First-principles data

We ran GGA-PBEsol on manganese substituting for aluminum in tetragonal Al2CoCu [P4/mmm] (6.25% Mn) and found that its N(E) within ~0.4 eV of EF is 0.440 states/eV per atom, its spin polarization near EF is 1.90 %, its net spin magnetisation per cell is 6.316 μB and its maximum spin magnetic moment on a single atom is 3.022 μB.

When trigonal InGaSb2 [P3m1] is calculated with r²SCAN (remark: doubtful), the elastic stiffness constant C44 is 21.61 GPa, the VRH Poisson's ratio is 0.270, the vL (polycrystal) is 3.818 km s⁻¹, the shear sound speed (polycrystalline) is 2.143 km s⁻¹ and the Debye temperature from elastic wave velocities is 223.5 K.

We ran GGA-PBE on a tetragonal Co2HfSi2(100) slab [I4/mmm] (7.5 Å film) and found that its average nearest-neighbor distance is 2.344 Å, its distance between the top and bottom atomic planes of the slab is 5.933 Å and its shortest interatomic distance is 2.207 Å.

We ran BLYP on the neutral carbon vacancy (site 3 of 4) in monoclinic Si5C4Ge [Cm] (30-atom cell, from the pure elements) (remark: doubtful: it includes the strain energy of another functional's geometry) and found that its formation energy E_f is 2.57 eV.

When a hexagonal TiNbAlC(11-20) slab [P63mc] (4.6 Å film) is calculated with GGA-PBE, the average nearest-neighbor distance is 2.230 Å, the distance between the top and bottom atomic planes of the slab is 3.024 Å and the shortest interatomic distance is 2.011 Å.

We ran GGA-PBE on a sheet of Hf2Se3S and found that its heat of formation is -1.41 eV per atom.

We ran LDA on trigonal PbSi5Ge6 [P3m1] and found that its N(E) within ~0.4 eV of EF is 0.133 states/eV per atom.

We ran r²SCAN on an orthorhombic PdSeS(100) slab [Pca21] (11.7 Å film) and found that its electron affinity (EA) is 4.65 eV.

We ran GGA-PBE on a monoclinic Al4P2AsSb(010) slab [Cm] (6.1 Å film) and found that its electron affinity (EA) is 5.04 eV.

We ran GGA-PBEsol on a neutral H interstitial in W4GeSi7 [Amm2] (36-atom cell) and found that its N(E) within ~0.4 eV of EF is 0.160 states/eV per atom.

We ran GGA-PBE on an orthorhombic TiNb(100) slab [Cmmm] (8.2 Å film) and found that its surface energy γ is 1.90 J/m2.

When a zinc-blende cadmium telluride(110) slab (13.8 Å film) is calculated with HSE06@PBE, the electron affinity (EA) is 3.70 eV. In the lab, CdTe (zinc blende, F-43m) shows an electron affinity of 4.28 eV (300 K).

We ran PET-OMat-S (machine-learned potential) on monoclinic Co4IrPtNi2Si8 [Cm] and found that its heat of formation is -0.56 eV per atom.

When a monoclinic zirconia(010) slab (5.2 Å film) is calculated with LDA, the VBM depth below vacuum is 4.22 eV.

We ran MACE-MPA-0 (machine-learned potential) on trigonal K2Bi2SnS6 [P-31m] and found that its atomic volume is 29.1 Å3/atom.

When the (11-20) surface of PdAuAl4 [R-3m] (8.5 Å film) is calculated with PET-OMAD-S (machine-learned potential), the surface energy γ is 1.34 J/m2.

When a two-dimensional crystal of MoW2S6 is calculated with PBE+rVV10L, the VBM depth below vacuum is 5.83 eV.

When bismuth substituting for tellurium (site 4 of 5) in trigonal HfPt2SeTe5 [P3m1] (1 in 20) is calculated with PBE+D3(BJ), the N(E) within ~0.4 eV of EF is 0.326 states/eV per atom.

When orthorhombic Ti2HfVGe4Si4 [C222] is calculated with PET-MAD-S 1.6 (machine-learned potential), the heat of formation is -0.38 eV per atom.

When a two-dimensional crystal of monoclinic NaGeI3 [P21/m] (1 layer) is calculated with MACE-MPA-0+D3(BJ) (machine-learned potential), the cleaving energy is 0.31 J/m2.

When the (010) surface of SnSiO4 [Cmmm] (13.0 Å film) is calculated with PBE0@PBE, the calculated bandgap energy is 3.80 eV.

We ran GGA-PBE on rhombohedral TiNiSi4 [R-3m] and found that its N(E) within ~0.2 eV of EF is 0.361 states/eV per atom.

We ran GGA-PBE on aluminum substituting for mercury in tetragonal HgMnTe2 [P-4m2] (1 in 8) and found that its calculated largest energy gap near the Fermi level is 0.649 eV and its calculated ε(lowest unoccupied) − ε(highest occupied) is 0.000 eV.

We ran WC on a rhombohedral Ga5PAs4(11-20) slab [R3m] (7.9 Å film) (remark: doubtful: it includes the strain energy of another functional's geometry) and found that its surface energy γ is 0.71 J/m2.

We ran GGA-PBE on monoclinic YZnSiN3 [Cc] and found that its effective mass of electrons is 0.64 m_e.

We ran GGA-PBEsol on a Pt2Mo-type VNi2(110) slab (4.1 Å film) and found that its vacuum work function is 4.83 eV.

We ran LDA on a wurtzite mercury telluride(10-10) slab [P63mc] (16.0 Å film) (remark: doubtful: it includes the strain energy of another functional's geometry) and found that its surface energy γ is 0.22 J/m2.

When monoclinic In3Ga3P5Sb [Pm] is calculated with HSE03, the calculated bandgap energy is 0.60 eV.

We ran LAK on a neutral Zn vacancy in MgZnO2 [R-3m] (under +2.4% of biaxial strain in the (0001) plane ({111} on the underlying cubic axes), 28-atom cell) and found that its net spin magnetisation per cell is 2 μB and its maximum spin magnetic moment on a single atom is 0.168 μB.

We ran GGA-PBEsol on a tetragonal RuCuAl2(110) slab [P4/mmm] (6.4 Å film) and found that its surface energy γ is 1.85 J/m2.

We ran GGA-PBE on neutral interstitial platinum in orthorhombic PtNi3Si4 [Pmc21] (32-atom cell) and found that its largest host-atom relaxation distance is 2.401 Å.

When a hexagonal SrPtAs(11-20) slab [P63/mmc] (10.7 Å film) is calculated with PW91 (remark: doubtful: it includes the strain energy of another functional's geometry), the surface energy γ is 0.88 J/m2.